| formula | case | functional | remark | segregation energy relative to the most stable bulk Mo site (negative = bound) [eV] |
|---|---|---|---|---|
| N interstitial at the asymmetric Σ75 (3 -4 0)/(2 -11 10) grain boundary in bcc Mo (52.2°) | site ranked 2 of 147 from the most stable by a learned potential, 0.67 solute atoms per nm² | RPBE | not checked against measurements | -1.88 |